Computed values

| crystal | symmetry | system | observed | theory | remark | result |
|---|---|---|---|---|---|---|
| NiAgCu2 | P2_1/m, #11 | (010) surface, film 5.3 angstroms in thickness | - | r²SCAN+rVV10 | doubtful: it includes the strain energy of another functional's geometry | surface energy γ 1.80 J/m^2 |
| monoclinic HfO2 | P21/c | (010) surface, 10.4 Å film | - | DFT (PBE) | - | valence band maximum below the vacuum level 3.67 eV |
| MoW2S6 | Cm | sheet, 2 layers | - | HSE06@PBE | doubtful | valence band maximum below the vacuum level 5.60 eV |
| YLuAl2O6 | R3, #146 | - | - | DFT (PBEsol) | - | D_calc 6.176 g/cm³; average nearest-neighbor distance 1.996 angstrom; cell length a 5.294 angstrom; lattice parameter c 13.75 angstrom; average bond length from Al to its 6 closest atoms 1.974 angstrom |
| TiPtSi2 | Pmn2_1, #31 | - | - | WC | - | near-Fermi-level density of states (DOS, window half-width ≈ 0.2 eV) 0.376 states/eV per atom |
| GeBiSbTe4 | - | Si atom occupying a Sb lattice site in a sheet, on 1 of 4 sublattice sites | - | DFT (PBEsol) | - | cell length a 4.186 angstrom; distance between the outermost atomic planes 11.05 angstrom; ⟨d⟩ from the doped site to its 6 NNs 2.901 angstrom; change in the in-plane area per atom -1.488 % |
| MnNbAs2 | P-3m1, #164 | (11-20) surface, film 6.8 angstroms in thickness | - | DFT (PBEsol) | - | near-Fermi-level density of states (DOS, window half-width ≈ 0.2 eV) 0.815 states/eV per atom; electron spin polarization in an energy window around E_F -25.43 %; largest local magnetic moment (spin contribution) 3.398 μ_B |
| Ag4BrCl3 | Pm-3m | - | - | DFT (r2SCAN) | - | maximum zone-centre vibrational frequency of the computational cell 168.4 1/cm; mixing enthalpy with respect to Fm-3m AgCl and Fm-3m AgBr 4.880 meV per atom |
| ReSTe | F-43m, #216 | (001) surface, film 10.2 angstroms in thickness | - | DFT (r2SCAN) | - | work function Φ 4.74 eV |
| RuIr | P-6m2, #187 | (11-20) surface, film 5.5 angstroms in thickness | - | rVV10 | - | work function Φ 4.97 eV |
| TiO2 | - | thin film exposing the (100) face, thickness ≈ 9 Å | - | r²SCAN+rVV10 | - | valence band maximum below the vacuum level 8.09 eV |
| Ta2Si | I4/mcm, #140 | (101) surface, film 3.9 angstroms in thickness | - | DFT (PBE) | - | average nearest-neighbor distance 2.600 angstrom; z_max − z_min of the slab's atomic positions 2.444 angstrom; shortest interatomic distance 2.526 angstrom |
| Ag2CdTiO4 | P-3m1, #164 | Ta atom occupying a Ti lattice site, on 1 of 4 sublattice sites | - | DFT (PBEsol) | - | substitutional energy 1.97 eV |
| alpha-NaAlO2 | - | neutral Na vacancy defect, 52-atom simulation cell | - | DFT (r2SCAN) | - | largest local magnetic moment (spin contribution) 0.056 μ_B |
| Al2GaAs3 | Imm2 | (010) surface, 18.3 Å film | - | RPBE | - | electron affinity (EA) 3.91 eV |
| wurtzite AlSb | - | (11-20) surface, film 6.5 angstroms in thickness | AlSb (phase not stated): ionisation energy 5.22 eV (photothreshold) | HSE06@PBE | - | valence band maximum below the vacuum level 5.40 eV |